With r²SCAN+rVV10, we obtain for the (11$\bar{2}$0) surface of WC-type NTa (film thickness 4.4 Å) (remark: doubtful: it includes the strain energy of another functional's geometry) a surface energy γ of 3.8 J/m².
With r²SCAN, we obtain for Zr2Ti2CuAg (space group P4mm) an incompressibility of 115 GPa.
Calculations on the (001) surface of Cu$_6$PdPt$_5$ (space group P2/m, no. 10) (film thickness 13.0 Å) with PBEsol yield a work function of 5.4 eV.
Calculations on a sheet of ScBiTe3 with r²SCAN+D3(BJ)-ATM (remark: doubtful) yield a conduction band minimum below the vacuum level of 4.6 eV.
Calculations on the (001) surface of Ca$_3$GaIn (space group Cmcm, no. 63) (film thickness 10.5 Å) with r²SCAN yield a work function of 3.1 eV.
With r²SCAN, we obtain for Ga$_2$MgS$_2$Se$_2$ (space group P1, no. 1) a volume of 24 Å3/atom.
Calculations on a neutral vanadium-on-Ti antisite (site 3 of 3) in C$_2$P$_2$Ti$_3$V (space group P3m1, no. 156) (supercell of 32 atoms) with r²SCAN+D3(BJ) yield a density of states within about 0.4 eV of the Fermi energy of 0.411 states/eV per atom.
Calculations on Bi$_\text{Ag}$ in AgTi$_2$ (space group I4/mmm, no. 139) (site fraction 1/9) with HSE06 yield a density of states within about 0.4 eV of the Fermi energy of 0.543 states/eV per atom.
Calculations on ordered AlP$_{0.4}$As$_{0.6}$ (space group C2, no. 5) with LDA yield a calculated max. energy gap near E$_F$ of 1.325 eV and a calculated gap between the highest occupied and lowest unoccupied levels of 1.325 eV.
With r²SCAN+SOC, we obtain for N$_\text{Ge}$ (next to 2 Ge and 2 Si) in Ge$_3$SiSn$_2$ (space group Pmm2, no. 25) (site fraction 1/12) (remark: doubtful: it includes the strain energy of another functional's geometry) an energy of substitution of 1.8 eV.
With vdW-DF3-opt1, we obtain for Au substituting for Cu (site 2 of 2) in Cu3Al (space group Pmmn) (1 in 24) a density of states within about 0.4 eV of the Fermi energy of 0.305 states/eV per atom.
Calculations on Tc$_\text{Ru}$ in TiSi2-type Al$_2$Ru (site fraction 1/8) with SevenNet-l3i5 (machine-learned potential) yield an energy of substitution of 0.7 eV.
Calculations on neutral B$_\text{i}$ in AgAuIn$_2$Ni (space group P3m1, no. 156) (supercell of 30 atoms) with vdW-DF2 (remark: doubtful: the cells may differ in a second way, such as a distortion that only some of them made, so their differences needn't come from the stated change) yield a density of states within about 0.4 eV of the Fermi energy of 0.433 states/eV per atom.
Calculations on neutral Va$_\text{As}$ in As$_2$Sc$_3$Te (space group I4/mmm, no. 139) (30-atom supercell, referenced to the pure elements) with PET-OMat-S (machine-learned potential) yield a formation energy of 3.3 eV.
With EV93, we obtain for a two-dimensional (2D) nanosheet of HgO$_3$V (space group P$\bar{1}$, no. 2) (2-layer-thick film) an orientationally averaged effective hole mass (harmonic average) of 1.170 m_e.
Calculations on CuFePt (space group Imm2, no. 44) with PBEsol (remark: without LO-TO splitting) yield a highest Γ-point phonon frequency of 241 cm^-1.
Calculations on a thin (010)-oriented layer of ordered Cd$_{0.8}$Zn$_{0.2}$S (around 10 Å thick, {110} surface in the parent cubic setting) with PBEsol yield a conduction band minimum below the vacuum level of 4.3 eV.
With r²SCAN, we obtain for the (100) surface of AgGe$_3$Sr (space group I4mm, no. 107) (film thickness 6.8 Å) a surface energy γ of 0.6 J/m².
With PBEsol, we obtain for the (101) surface of AgHf$_2$Zn$_2$ (space group P4/mbm, no. 127) (film thickness 10.2 Å) a density of states within about 0.2 eV of the Fermi energy of 0.799 states/eV per atom.
With PBEsol, we obtain for LaCmCl$_6$ (space group P$\bar{6}$, no. 174) a formation energy from the elements of -2.4 eV per atom.
Calculations on neutral Va$_\text{Te}$ (site 8 of 8) in Pd$_3$Se$_2$Te$_8$Ti$_2$ (space group P3m1, no. 156) (45-atom supercell, referenced to the pure elements) with HSE06+D3(BJ) (remark: doubtful: it includes the strain energy of another functional's geometry) yield a formation energy of 2.4 eV.
With HSE06, we obtain for AgPd$_5$ (space group P4/mmm, no. 123) (remark: doubtful: it includes the strain energy of another functional's geometry) a formation energy from the elements of 0.0 eV per atom.
Calculations on the (100) surface of ordered In$_{0.5}$Ga$_{0.5}$As (space group P$\bar{4}$m2, no. 115) (film thickness 6.2 Å) with PBEsol yield a conduction band minimum below the vacuum level of 4.7 eV.
With HSE06, we obtain for As$_2$CoHfY (space group P6$_3$mc, no. 186) (remark: doubtful) an electron effective mass m* of 0.31 m_e.
Calculations on the (110) surface of FeV$_2$W (space group Fm$\bar{3}$m, no. 225) (film thickness 8.3 Å) with r²SCAN+rVV10 (remark: doubtful) yield a density of states within about 0.2 eV of the Fermi energy of 0.837 states/eV per atom.
With PBEsol, we obtain for the (100) surface of SScSe (space group P2$_1$, no. 4) (film thickness 11.0 Å) (remark: doubtful: the cell's symmetry or starting geometry may have kept it from a lower structure) a work function of 4.4 eV.
Calculations on Ga$_\text{Sn}$ in La$_4$Sb$_2$Sn (space group I$\bar{4}$2d, no. 122) (site fraction 1/4) with LDA yield a density of states within about 0.4 eV of the Fermi energy of 0.837 states/eV per atom.
Calculations on neutral Va$_\text{Ti}$ (site 2 of 2) in InS$_6$Ti$_3$ (space group P$\bar{3}$m1, no. 164) (supercell of 30 atoms) with r²SCAN+rVV10 yield a mean outward displacement of first-shell atoms from the defect site of 0.144 Å and a maximum host-atom displacement Δr$_{max}$ of 3.796 Å.
Calculations on neutral Cd$_\text{S}$ in ordered Mg$_{0.5}$Cd$_{0.5}$S (space group P$\bar{4}$m2, no. 115) (supercell of 32 atoms) with r²SCAN yield a mean outward displacement of first-shell atoms from the defect site of 0.254 Å and a maximum host-atom displacement Δr$_{max}$ of 0.395 Å.
With LDA, we obtain for Cu$_5$Sb (space group C2/m, no. 12) (remark: doubtful: it includes the strain energy of another functional's geometry) a formation energy from the elements of 0.1 eV per atom.
With PBEsol, we obtain for Zn$_\text{Ga}$ (site 1 of 3) in AlGa$_3$In$_4$Sb$_8$ (space group Pm, no. 6) (site fraction 1/6) an energy of substitution of 0.3 eV.
Calculations on the (110) surface of MnFeS3 (space group P21/m) (11.2 Å film) with r²SCAN (remark: doubtful) yield a surface energy γ of 1.0 J/m².